{"compound": "(100) ordered GaP0.2As0.8 surface", "space_group": "I-4m2", "system": "film thickness 4.0 Å", "method": "HSE06 hybrid DFT", "⟨dNN⟩ [Å]": 2.368, "film thickness t from the outermost nuclear positions [Å]": 3.739, "separation of the closest pair of atoms [Å]": 2.282}
{"compound": "HC2N3", "space_group": "Cmc21", "method": "r2SCAN meta-GGA", "calculated maximum gap around the Fermi energy [eV]": 4.991, "calculated HOMO-LUMO gap [eV]": 4.991}
{"compound": "rock-salt strontium oxide", "system": "As replacing O, 1 in every 16 substituted", "method": "PBEsol+SOC", "max. atomic spin moment ms [Bohr magnetons]": 0.300, "largest orbital moment magnitude on any atom [Bohr magnetons]": 0.049}
{"compound": "BaSr3Sb2O", "space_group": "I4mm", "method": "r2SCAN meta-GGA", "E_form [eV/atom]": -1.85}
{"compound": "PrMnGe", "space_group": "P4/nmm", "method": "HSE12", "calculated bandgap [eV]": 0.00}
{"compound": "Sr2Sn3O8", "space_group": "C2/m", "method": "r2SCAN meta-GGA", "a-axis lattice constant [Å]": 11.93, "b lattice parameter [Å]": 6.432, "unit-cell parameter c [Å]": 5.405}
{"compound": "(110) Y3Au2Ga surface", "space_group": "P4/mmm", "system": "film thickness 7.5 Å", "method": "r2SCAN+SOC", "electron work function [eV]": 3.49}
{"compound": "ordered MoP1.5As0.5", "space_group": "Cm", "system": "neutral As-on-P antisite defect (next to 1 As and 4 Mo), 36 atoms per supercell, pure elements as reference", "method": "HSE06 hybrid DFT", "remark": "doubtful: it includes the strain energy of another functional's geometry", "formation energy [eV]": 0.69}
{"compound": "PdTa2S4TeSe", "space_group": "Cm", "method": "MS1", "calculated bandgap [eV]": 0.00}
{"compound": "(100) Ga4Al2AsSb5 surface", "space_group": "C2", "system": "film thickness 6.4 Å", "method": "GGA-PBEsol", "E_surf [J/m^2]": 0.64}
{"compound": "(110) Ni5Ge surface", "space_group": "Cmme", "system": "film thickness 4.0 Å", "method": "HSE06 hybrid DFT", "calculated bandgap [eV]": 0.00}
{"compound": "chalcopyrite-type CuPN2", "system": "Hf replacing Cu, 1 in every 10 substituted", "method": "r2SCAN+rVV10", "cell spin magnetic moment [Bohr magnetons]": 2.926, "max. atomic spin moment ms [Bohr magnetons]": 0.638}
{"compound": "(0001) ScFe6Ge4 surface", "space_group": "R-3m", "system": "film thickness 6.5 Å", "method": "r2SCAN meta-GGA", "remark": "not the ground state", "E_surf [J/m^2]": 1.59}
{"compound": "Sr2SiS4", "space_group": "P21/m", "system": "I replacing S (site 2 of 3), 1 in every 16 substituted", "method": "GGA-PBEsol", "cell spin magnetic moment [Bohr magnetons]": 1, "max. atomic spin moment ms [Bohr magnetons]": 0.201}
{"compound": "Ba2LaO3", "space_group": "Immm", "method": "r2SCAN meta-GGA", "average volume per atom [A^3/atom]": 19.5}
{"compound": "CsPb2F5", "space_group": "I4/mmm", "system": "S substituting for F (4-fold site), 1 in 20", "method": "HSE06 hybrid DFT", "calculated maximum gap around the Fermi energy [eV]": 2.694, "calculated HOMO-LUMO gap [eV]": 0.000}
{"compound": "Fe4Ge", "system": "(110) film, about 9 Å thick", "method": "HSE06 hybrid DFT", "total magnetic moment per atom [Bohr magnetons per atom]": 2.33}
{"compound": "(10-10) HfIrIn surface", "space_group": "P-62m", "system": "film thickness 15.5 Å", "method": "HSE06 hybrid DFT", "calculated bandgap [eV]": 0.00}
{"compound": "K2MnHgCl6", "space_group": "P-1", "system": "(110) surface, 10.8 Å film", "method": "r2SCAN meta-GGA", "remark": "not the ground state", "E_surf [J/m^2]": 0.13}
{"compound": "HfMo2O8 (hafnium molybdate)", "space_group": "P-3m1", "method": "rev-vdW-DF2", "E_form [eV/atom]": -2.56}
{"compound": "YTi2Co3", "space_group": "P4/mmm", "system": "(110) surface, 6.3 Å film", "method": "vdW-DF-C09", "remark": "doubtful", "N(E) within ~0.2 eV of EF [states/eV per atom]": 0.999}
{"compound": "Sr2Rh3AgSb4", "space_group": "P-4m2", "system": "neutral Rh vacancy defect (4-fold site), 30-site supercell", "method": "GGA-PBEsol", "N(E) within ~0.4 eV of EF [states/eV per atom]": 0.530}
{"compound": "Sc4Ir7Ge6", "space_group": "Im-3m", "system": "Ga replacing Ge, 1 in every 12 substituted", "method": "GGA-PBEsol", "N(E) within ~0.4 eV of EF [states/eV per atom]": 0.425}
{"compound": "ordered Sr0.25Ca0.75Zn2", "space_group": "Cm", "system": "neutral Zn vacancy defect (site 2 of 4), 36 atoms per supercell, pure elements as reference", "method": "r2SCAN meta-GGA", "formation energy [eV]": 1.23}
{"compound": "FePd4Co2Pt2", "space_group": "C2/m", "method": "HISS", "total magnetic moment per atom [Bohr magnetons per atom]": 1.12}
{"compound": "V5Pd", "space_group": "C2/m", "system": "(100) surface, 13.3 Å film", "method": "r2SCAN+SOC", "N(E) within ~0.2 eV of EF [states/eV per atom]": 0.928}
{"compound": "MgPt2Al", "space_group": "I4/mmm", "system": "(100) surface, 10.2 Å film", "method": "vdW-DF3-opt2", "electron work function [eV]": 4.65}
{"compound": "(11-20) TiCuAl2 surface", "space_group": "R-3m", "system": "film thickness 5.6 Å", "method": "HSE06 hybrid DFT", "remark": "doubtful: it includes the strain energy of another functional's geometry", "E_surf [J/m^2]": 1.26}
{"compound": "(100) SrTe2 surface", "space_group": "I4/mcm", "system": "film thickness 10.4 Å", "method": "HSE06 hybrid DFT", "calculated smallest direct gap [eV]": 1.950}
{"compound": "(010) NbPtSi surface", "space_group": "Pnma", "system": "film thickness 7.6 Å", "method": "r2SCAN meta-GGA", "electron work function [eV]": 4.59}
{"compound": "Mg2GaAlIn2O8", "space_group": "Cm", "method": "MACE-MPA-0 (machine-learned potential)", "incompressibility [GPa]": 149}
{"compound": "CdInGaSiAs4", "space_group": "I-4", "method": "HSE06 hybrid DFT", "incompressibility [GPa]": 67}